FHfRbSe2 [P21/m]
functional: r2SCAN+rVV10
hole mass (along b): 0.16 m_e
hole mass (along c): 4.4 m_e

LaNiRh2 [R-3m]
functional: DFT-r2SCAN
mean Bader basin volume (La): 19.6 Å³
mean Bader basin volume (Ni): 13.0 Å³
mean Bader basin volume (Rh): 17.8 Å³

Cl2Li4O [I4/mmm]
functional: r2SCAN shifted to the HSE06 gap
refractive index at long wavelengths: 1.69
electronic permittivity: 2.87
refractive index at 589 nm: 1.71
birefringence at long wavelengths: 0.000
birefringence at 589 nm: 0.001
Abbe number: 49

Ti4SnBi [C2/m]
functional: DFT-r2SCAN
plasma frequency: 2.48 eV
rms Fermi velocity: 2.70 ×10⁵ m/s
resistivity times mean free path: 24.6 ×10⁻¹⁶ Ω m²
lowest plasma frequency: 2.26 eV
highest plasma frequency: 2.80 eV
resistivity times mean free path along best axis: 20.0 ×10⁻¹⁶ Ω m²

MgSe [Pmmn]
functional: r2SCAN+rVV10
electron density of states mass: 0.24 m_e
effective density of conduction states at 300 K: 2.9e+18 per cm³
distance to the next conduction band: 0.61 eV
hole mass: 1.5 m_e
hole density of states mass: 2.9 m_e
effective density of valence states at 300 K: 1.2e+20 per cm³

Mn3Ni [P63/mmc]
functional: DFT-r2SCAN
field gradient Vzz (Mn): -1.84 ×10²¹ V/m²
field gradient's asymmetry (Mn): 0.88
quadrupole coupling size (Mn): 14.6 MHz
highest NQR line (Mn): 3.95 MHz
field gradient Vzz (Ni): 4.53 ×10²¹ V/m²
field gradient's asymmetry (Ni): 0.32

Mg2PtSi2 [C2/m]
functional: DFT-r2SCAN
electrons per atom (filled shells, Pt 5d): 9.1
band centre from the Fermi level (filled shells, Pt 5d): -4.63 eV
electrons per atom (filled shells, Si 3p): 3.5
band centre from the Fermi level (filled shells, Si 3p): -3.81 eV

Bi2Pd3Sb [Cmcm]
functional: DFT-r2SCAN
states at Fermi level with spin-orbit coupling: 0.47 per eV per atom

DyNa2O8PW [Ibca]
functional: DFT-r2SCAN
hydrostatic bulk modulus: 64.9 GPa

BiKO8S2 [R32]
functional: r2SCAN shifted to the HSE06 gap
refractive index at long wavelengths: 1.73
electronic permittivity: 3.01
refractive index at 589 nm: 1.76
birefringence at long wavelengths: 0.036
birefringence at 589 nm: 0.038
Abbe number: 41

N2OSrW [P1]
functional: DFT-r2SCAN
bulk over shear modulus: 1.74
longitudinal sound speed: 5.73 km/s
transverse sound speed: 3.27 km/s
mean sound speed: 3.64 km/s
Debye temperature: 462 K
minimum lattice thermal conductivity: 1.2 W/(m K)

PtSbSe [Pmn21]
functional: DFT-r2SCAN
remark: metallic, and in good metals electrons carry most of the heat
electronic thermal conductivity by Wiedemann Franz at 300 K: 21 W/(m K)
bulk over shear modulus: 3.40
longitudinal sound speed: 3.92 km/s
transverse sound speed: 1.80 km/s
mean sound speed: 2.03 km/s
Debye temperature: 214 K
minimum lattice thermal conductivity: 0.52 W/(m K)

Cs2O12Pu3Sr [R-3m]
functional: DFT-HSE06
calculated band gap: 2.73 eV

As3CaRh4Sr2 [P-4m2]
functional: DFT-r2SCAN
electrons per atom (filled shells, Rh 4d): 8.6
band centre from the Fermi level (filled shells, Rh 4d): -2.41 eV
electrons per atom (filled shells, As 4s): 1.6
band centre from the Fermi level (filled shells, As 4s): -11.64 eV
electrons per atom (filled shells, As 4p): 3.9
band centre from the Fermi level (filled shells, As 4p): -3.87 eV

AuBr4Cu [C2/c]
functional: r2SCAN+rVV10
mean Bader basin volume (Cu): 13.7 Å³
mean Bader basin volume (Au): 21.5 Å³
mean Bader basin volume (Br): 32.2 Å³

O4SbSn [I41md]
functional: DFT-r2SCAN
width of hyperbolic range: 0.21 eV
mean interband ε2 from 800 to 2500 nm: 6.3

Mo4NbTa2W2 [C2/m]
functional: DFT-r2SCAN
volume: 16.4 Å³ per atom

CrNiPt2 [P4/mmm]
functional: DFT-r2SCAN
formation energy: -0.29 eV per atom

AlCuGeS4 [I-4]
functional: DFT-r2SCAN
elastic constant (C11): 79.4 GPa
elastic constant (C12): 35.9 GPa
elastic constant (C13): 40.5 GPa
elastic constant (C33): 85.1 GPa
elastic constant (C44): 45.0 GPa
elastic constant (C66): 47.3 GPa

Fe4Si4Y3 [I-43m]
functional: DFT-r2SCAN
states at the Fermi level: 0.70 per eV per atom

Ge2Ni11Te4 [P4mm]
functional: r2SCAN+rVV10
states at the Fermi level: 0.51 per eV per atom

Cl6KLiSe [P312]
functional: r2SCAN+rVV10
volume: 26.7 Å³ per atom

CoZn [P4/mmm]
functional: DFT-r2SCAN
absorption of a small sphere in water (400 to 700 nm): 15 μm²/μm³
absorption of a small sphere in water (700 to 1350 nm): 4.0 μm²/μm³

Al3CuTi6 [P21/m]
functional: DFT-r2SCAN
mean Bader charge (Ti): 0.64 e
mean Bader charge (Cu): -1.13 e
mean Bader charge (Al): -0.91 e

AlFeHfNi [F-43m]
functional: DFT-r2SCAN
volume: 13.9 Å³ per atom

C12H14Cl2N2O8 [P-1]
functional: r2SCAN + SOC
valence spin splitting: 0.00 meV
valence spin splitting coefficient α: 0.00 eV Å
conduction spin splitting: 0.00 meV
conduction spin splitting coefficient α: 0.00 eV Å

Cr2Eu5O12 [C2/m]
functional: DFT-r2SCAN
site moments (Cr): 1.37 μB

K4La3S8Y [R-3m]
functional: r2SCAN+rVV10 shifted to the HSE06 gap
onset of direct absorption at 1 per μm: 3.66 eV
calculated onset above band gap: 0.30 eV
onset of direct absorption at 10 per μm: 3.86 eV
direct absorption at 589 nm: 0.00 per μm
efficiency of an ideal solar cell 0.5 μm thick by direct absorption: 0.7 %

C15H17N3O [P-1]
functional: r2SCAN + SOC
r2SCAN gap with the coupling: 2.86 eV

CuSc5 [C2/m]
functional: DFT-r2SCAN
shear modulus: 35.8 GPa
Young's modulus: 89.7 GPa
Poisson ratio: 0.25
density: 3.56 g/cm³
hydrostatic bulk modulus: 60.7 GPa
universal anisotropy index: 0.21

Li4PuSe8Y3 [R-3m]
functional: DFT-r2SCAN
formation energy: -1.91 eV per atom

CaLaY2 [P4mm]
functional: DFT-r2SCAN
electrons per atom (filled shells, La 5d): 2.6
band centre from the Fermi level (filled shells, La 5d): -0.85 eV
electrons per atom (filled shells, La 4f): 0.1
band centre from the Fermi level (filled shells, La 4f): -0.55 eV
electrons per atom (filled shells, Y 4d): 2.0
band centre from the Fermi level (filled shells, Y 4d): -0.95 eV